Calculated properties

monoclinic HfO$_{2}$ [P2$_{1}$/c, #14], interstitial silver atom (Ag$_{i}$), lowest-energy configuration for each charge state by HSE (remark: not checked against measurements) → relaxation volume in charge state +2 with the Fermi level at the valence band maximum 11.7 Å³, relaxation volume at charge +2, Fermi level at the bottom of the conduction band 11.8 Å³
bare amorphous InGaZnO4, O atom (bonded to H and C, and to Zn of the surface; donating an H bond to O) of intact adsorbed EtOH, coverage 0.86 per nm² by r2SCAN ΔSCF on r2SCAN+rVV10 geometries (remark: not checked against measurements; one small patch, and a learned potential made the glass) → core-level O 1s binding-energy shift (relative to O bonded to H and C in gaseous EtOH) 0.14 eV, initial-state part of the O 1s shift (relative to O bonded to H and C in gaseous EtOH) 2.23 eV, final-state (screening) part of the O 1s shift (relative to O bonded to H and C in gaseous EtOH) -2.09 eV